Calculated properties

* 4H-SiC in P63mc, hexagonal, palladium atom occupying a carbon lattice site, 4H polytype, hexagonal (h) C site, charge +2: r2SCAN on-site force constant of Pd (softest direction) 17.8 eV/Å², on-site force constant of Pd (intermediate direction) 17.8 eV/Å², on-site force constant of Pd (stiffest direction) 18.4 eV/Å²